DFT results

r2SCAN gives the (11-25) twin in WC-type TaN a shortest N-N distance of 2.52 Å, a shortest N-Ta distance of 1.98 Å and a shortest Ta-Ta distance of 2.76 Å.